Relaxed structures from a DFT study of these cases:
- Pd in place of one Al atom in the top plane of the Al-terminated Al3Ta(110) surface
- Pd in place of one Al atom 1.1 Å below the Al-terminated Al3Ta(110) surface
- Pd in place of one Al atom 4.0 Å below the Al-terminated Al3Ta(110) surface
- Pd in place of one Al atom 5.3 Å below the Al-terminated Al3Ta(110) surface

They can include metastable forms, forms that only their symmetry keeps from distorting, and reference structures, such as a clean host or a free molecule. Many lattices were held, and may come from another functional. Learned potentials proposed many of the starting structures, and made any amorphous part.

A slab (41 Al, 1 Pd and 12 Ta atoms), relaxed in rev-vdW-DF2 with the first 18 atoms held:
54
Lattice="8.5481 0 0 -4.2741 8.1571 0 0 0 24.4" pbc="T T F"
Al 2.137 1.359 5.5
Al 6.411 1.359 5.5
Al -2.137 4.079 5.5
Al 2.137 4.079 5.5
Al -2.137 6.798 5.5
Al 2.137 6.798 5.5
Ta 0 0 6.859
Al 4.274 0 6.859
Al 0 2.719 6.859
Ta 4.274 2.719 6.859
Ta 0 5.438 6.859
Al 4.274 5.438 6.859
Al 2.137 1.359 8.219
Al 6.411 1.359 8.219
Al -2.137 4.079 8.219
Al 2.137 4.079 8.219
Al -2.137 6.798 8.219
Al 2.137 6.798 8.219
Al 0.002 0 9.581
Ta 4.274 0 9.608
Ta 0 2.72 9.603
Al 4.282 2.72 9.591
Al -0.004 5.438 9.591
Ta 4.274 5.438 9.603
Al 2.137 1.361 10.944
Al 6.414 1.36 10.949
Al 2.138 4.079 10.943
Al -2.139 6.797 10.949
Al 2.138 6.797 10.944
Al -2.137 4.079 10.964
Ta 0 0 12.282
Al 4.277 0.001 12.326
Al 0.002 2.718 12.319
Ta 4.284 2.725 12.309
Ta -0.01 5.433 12.308
Al 4.276 5.44 12.319
Al 2.151 1.36 13.637
Al 2.137 4.079 13.637
Al 2.123 6.796 13.637
Al 6.42 1.346 13.65
Al -2.137 4.078 13.711
Al -2.145 6.811 13.65
Ta 4.274 0 15.029
Ta 0.053 2.672 15
Ta 4.221 5.485 15.001
Al 0 0 15.196
Al 4.345 2.751 15.254
Al -0.071 5.406 15.253
Pd -2.136 4.079 16.242
Al 2.157 1.329 16.268
Al 6.471 1.46 16.316
Al 2.136 4.078 16.28
Al -2.196 6.698 16.316
Al 2.117 6.829 16.268

A slab (41 Al, 1 Pd and 12 Ta atoms), relaxed in rev-vdW-DF2 with the first 18 atoms held:
54
Lattice="8.5481 0 0 -4.2741 8.1571 0 0 0 24.4" pbc="T T F"
Al 2.137 1.359 5.5
Al 6.411 1.359 5.5
Al -2.137 4.079 5.5
Al 2.137 4.079 5.5
Al -2.137 6.798 5.5
Al 2.137 6.798 5.5
Ta 0 0 6.859
Al 4.274 0 6.859
Al 0 2.719 6.859
Ta 4.274 2.719 6.859
Ta 0 5.438 6.859
Al 4.274 5.438 6.859
Al 2.137 1.359 8.219
Al 6.411 1.359 8.219
Al -2.137 4.079 8.219
Al 2.137 4.079 8.219
Al -2.137 6.798 8.219
Al 2.137 6.798 8.219
Al 0.001 0 9.578
Ta 4.274 0 9.609
Ta 0 2.719 9.607
Al 4.274 2.718 9.587
Al 0.001 5.439 9.587
Ta 4.274 5.437 9.607
Al 2.137 1.359 10.947
Al 6.411 1.359 10.946
Al -2.137 4.078 10.947
Al 2.137 4.078 10.947
Al -2.137 6.797 10.947
Al 2.137 6.797 10.947
Ta 0 -0.001 12.267
Al 4.275 -0.001 12.338
Al 0 2.717 12.325
Ta 4.274 2.716 12.305
Ta 0 5.44 12.305
Al 4.274 5.439 12.325
Al -2.137 4.078 13.648
Al 2.137 4.078 13.648
Al 2.095 1.356 13.652
Al 6.453 1.356 13.652
Al -2.179 6.8 13.652
Al 2.179 6.799 13.652
Ta 0 2.83 15.022
Ta 4.274 5.326 15.022
Ta 0 8.156 15.044
Al 4.274 2.669 15.228
Al 0 5.486 15.228
Pd 4.274 8.156 15.31
Al 2.027 1.333 16.277
Al 6.52 1.333 16.277
Al 2.137 4.077 16.277
Al 6.411 4.078 16.277
Al -2.247 6.821 16.276
Al 2.247 6.821 16.277

A slab (41 Al, 1 Pd and 12 Ta atoms), relaxed in rev-vdW-DF2 with the first 18 atoms held:
54
Lattice="8.5481 0 0 -4.2741 8.1571 0 0 0 24.4" pbc="T T F"
Al 2.137 1.359 5.5
Al 6.411 1.359 5.5
Al -2.137 4.079 5.5
Al 2.137 4.079 5.5
Al -2.137 6.798 5.5
Al 2.137 6.798 5.5
Ta 0 0 6.859
Al 4.274 0 6.859
Al 0 2.719 6.859
Ta 4.274 2.719 6.859
Ta 0 5.438 6.859
Al 4.274 5.438 6.859
Al 2.137 1.359 8.219
Al 6.411 1.359 8.219
Al -2.137 4.079 8.219
Al 2.137 4.079 8.219
Al -2.137 6.798 8.219
Al 2.137 6.798 8.219
Ta 4.273 5.438 9.549
Ta 4.275 0.004 9.603
Ta 0.001 2.715 9.603
Al 4.276 2.728 9.593
Al -0.009 5.438 9.603
Al 4.276 8.148 9.593
Al 2.138 1.36 10.941
Al 6.412 1.359 10.941
Al 2.191 4.095 10.956
Al 6.356 4.095 10.959
Al -2.192 6.781 10.958
Al 2.191 6.782 10.956
Ta 0.001 0.081 12.298
Ta 4.275 2.638 12.298
Al -0.005 2.759 12.322
Ta 0.004 5.438 12.312
Al -0.005 8.117 12.322
Pd 4.308 5.438 12.435
Al 2.137 1.36 13.642
Al 6.411 1.359 13.642
Al 2.206 4.091 13.63
Al 6.354 4.09 13.636
Al -2.195 6.786 13.636
Al 2.206 6.784 13.63
Ta 4.277 0.011 15.043
Ta 0.003 2.707 15.043
Al 4.278 2.724 15.199
Al -0.001 5.437 15.164
Ta 4.275 5.437 15.186
Al -4.27 8.15 15.198
Al 2.14 1.359 16.286
Al 6.414 1.359 16.286
Al -2.124 4.073 16.299
Al 2.127 4.072 16.293
Al -2.124 6.801 16.299
Al 2.128 6.803 16.292

A slab (41 Al, 1 Pd and 12 Ta atoms), relaxed in rev-vdW-DF2 with the first 18 atoms held:
54
Lattice="8.5481 0 0 -4.2741 8.1571 0 0 0 24.4" pbc="T T F"
Al 2.137 1.359 5.5
Al 6.411 1.359 5.5
Al -2.137 4.079 5.5
Al 2.137 4.079 5.5
Al -2.137 6.798 5.5
Al 2.137 6.798 5.5
Ta 0 0 6.859
Al 4.274 0 6.859
Al 0 2.719 6.859
Ta 4.274 2.719 6.859
Ta 0 5.438 6.859
Al 4.274 5.438 6.859
Al 2.137 1.359 8.219
Al 6.411 1.359 8.219
Al -2.137 4.079 8.219
Al 2.137 4.079 8.219
Al -2.137 6.798 8.219
Al 2.137 6.798 8.219
Al 0.001 0 9.59
Ta 4.274 0 9.599
Ta -0.041 2.682 9.566
Al 4.163 2.758 9.618
Al 0.111 5.399 9.618
Ta 4.315 5.476 9.566
Al 6.407 1.35 10.929
Al 2.137 1.416 10.937
Al -2.137 4.079 10.926
Pd 2.137 4.079 10.916
Al 2.137 6.741 10.937
Al -2.132 6.807 10.929
Ta 0 0 12.3
Al 4.275 0 12.306
Ta 4.317 2.682 12.336
Al 0.095 2.756 12.267
Al 4.179 5.401 12.267
Ta -0.044 5.475 12.336
Al 2.143 1.358 13.632
Al 6.441 1.361 13.618
Al -2.137 4.079 13.61
Al 2.137 4.079 13.552
Al -2.168 6.797 13.618
Al 2.131 6.799 13.632
Ta 4.274 0 15.031
Ta 0.006 2.72 15.015
Ta 4.267 5.438 15.015
Al 0 0 15.186
Al 4.279 2.717 15.197
Al -0.005 5.44 15.197
Al 2.136 4.079 16.223
Al 2.132 1.357 16.272
Al 6.418 1.363 16.265
Al -2.137 4.079 16.262
Al -2.144 6.795 16.265
Al 2.142 6.8 16.272
